Simulation summary

Q: What does HSE06 give for a neutral Nb-on-Hg antisite defect (Nb(Hg)) in Hg2NbF6 [P-31m, No. 162] (27-atom supercell, elemental reference states) (remark: doubtful: it includes the strain energy of another functional's geometry)?
A: The energy of formation is 3.01 eV.

Q: What does rev-vdW-DF2 give for a neutral vacant Au site (Va(Au)) (next to 1 Au and 2 Ga) in Sr2Au3Ga [Pmm2, No. 25] (24-atom supercell, elemental reference states) (remark: doubtful: it includes the strain energy of another functional's geometry)?
A: The energy of formation is 1.37 eV.

Task: estimate the PET-MAD-S 1.6+D3(BJ) (machine-learned potential) result for a neutral Se self-interstitial (Se(i)) in SnSSe [P63mc, No. 186] (24-atom supercell, elemental reference states).
Answer: energy of formation 1.50 eV

Q: What does r²SCAN+SOC give for a neutral Pd vacancy in Pd4Au3Al [I4/mmm] (32-atom cell, from the pure elements) (remark: doubtful: it includes the strain energy of another functional's geometry)?
A: The energy of formation is 1.14 eV.

Task: estimate the PBEsol result for a neutral O self-interstitial (O(i)) in SiP2O7 (silicon pyrophosphate) [P21/c, No. 14] (40-atom supercell, elemental reference states).
Answer: energy of formation 2.76 eV

Q: What does HSE06 give for a neutral Pb-on-Na antisite defect (Pb(Na)) in NaIrPb2O6 [R3, No. 146] (40-atom supercell, elemental reference states) (remark: doubtful: it includes the strain energy of another functional's geometry)?
A: The energy of formation is 1.34 eV.

Task: estimate the PET-OMAD-S (machine-learned potential) result for a neutral vacant Se site (Va(Se)) (site 3 of 7) in Hf2Ta2Se7Te [Pm, No. 6] (24-atom supercell, elemental reference states) (remark: doubtful: it includes the strain energy of another functional's geometry).
Answer: energy of formation 2.41 eV

Task: estimate the PBEsol result for a neutral Mo vacancy (site 1 of 7) in WMo15 [Cmmm] (32-atom cell, W-rich).
Answer: energy of formation 3.14 eV

Task: estimate the HSE06 result for a neutral vacant Sc site (Va(Sc)) (site 1 of 2) in Y2ScInN4 [C2/m, No. 12] (32-atom supercell, elemental reference states) (remark: doubtful: it includes the strain energy of another functional's geometry).
Answer: energy of formation 9.67 eV

Task: estimate the N12 result for a neutral Te-on-Se antisite defect (Te(Se)) (site 5 of 5) in Cd8S2Se5Te [Cm, No. 8] (32-atom supercell, elemental reference states) (remark: doubtful: it includes the strain energy of another functional's geometry).
Answer: energy of formation 0.39 eV

Task: estimate the mBEEF result for a neutral Ti-on-Ni antisite in TiNi2Al [P63/mmc] (32-atom cell, from the pure elements) (remark: doubtful: it includes the strain energy of another functional's geometry).
Answer: energy of formation 2.18 eV

Q: What does r2SCAN give for a neutral vacant Sr site (Va(Sr)) (7-fold site) in Sr3AuSn3 [P-1, No. 2] (28-atom supercell, elemental reference states)?
A: The energy of formation is 2.77 eV.

Task: estimate the r²SCAN+SOC result for a neutral vacant Ge site (Va(Ge)) (site 3 of 4) in Ge2Si3C2 [Cm, No. 8] (42-atom supercell, elemental reference states) (remark: doubtful: it includes the strain energy of another functional's geometry).
Answer: energy of formation 4.13 eV

Q: What does PBEsol give for a neutral vacant In site (Va(In)) (site 1 of 3) in In2GaP3 [Pmm2, No. 25] (24-atom supercell, elemental reference states) (remark: doubtful)?
A: The energy of formation is 3.97 eV.

Q: What does PBEsol give for a neutral vacant Cu site (Va(Cu)) in AgCu2 [Fd-3m, No. 227] (supercell size: 24 atoms, chemical potential limit: Ag-rich)?
A: The energy of formation is 1.04 eV.

Q: What does HSE06 give for a neutral Bi-on-In antisite (site 2 of 2) in In3BiTe4 [I4/mmm] (32-atom cell, from the pure elements) (remark: doubtful: it includes the strain energy of another functional's geometry)?
A: The energy of formation is 0.35 eV.

Q: What does PBEsol give for a neutral W-on-Ta antisite defect (W(Ta)) (site 1 of 3) in Ta5W3 [P4/mmm, No. 123] (supercell size: 32 atoms, chemical potential limit: Ta-rich)?
A: The energy of formation is 0.24 eV.

Task: estimate the PBEsol result for a neutral Ga-on-Pt antisite defect (Ga(Pt)) in Ti3Pt2Ga [P4/mmm, No. 123] (24-atom supercell, elemental reference states).
Answer: energy of formation 0.78 eV

Task: estimate the MS1 result for a neutral vacant Mg site (Va(Mg)) (next to 4 Te) in ordered MgS0.25Te0.75 [Pmm2, No. 25] (32-atom supercell, elemental reference states) (remark: doubtful: it includes the strain energy of another functional's geometry).
Answer: energy of formation 4.17 eV

Task: estimate the PBEsol result for the neutral F interstitial (F(i)) in Sc2Te3 (scandium(III) telluride) [Immm, No. 71] (supercell size: 45 atoms, chemical potential limit: Te-rich) (remark: doubtful).
Answer: energy of formation -2.71 eV

Q: What does PBEsol give for a neutral vacant Rh site (Va(Rh)) (14-fold site) in Rh3In4 [R-3m, No. 166] (supercell size: 28 atoms, chemical potential limit: Rh-rich)?
A: The energy of formation is 0.86 eV.

Q: What does HSE06 give for a neutral Zr vacancy in MgZr2Pt2 [P4/mbm] (30-atom cell, from the pure elements) (remark: doubtful: it includes the strain energy of another functional's geometry)?
A: The energy of formation is 3.78 eV.

Q: What does SCAN+rVV10 give for a neutral vacant Al site (Va(Al)) (site 1 of 5) in Mo2CoAl9 [P1, No. 1] (36-atom supercell, elemental reference states) (remark: doubtful: it includes the strain energy of another functional's geometry)?
A: The energy of formation is 1.50 eV.

Task: estimate the OFR2 result for a neutral Te vacancy in Zr6IrTe2 [P31m] (27-atom cell, from the pure elements) (remark: doubtful: it includes the strain energy of another functional's geometry).
Answer: energy of formation 4.36 eV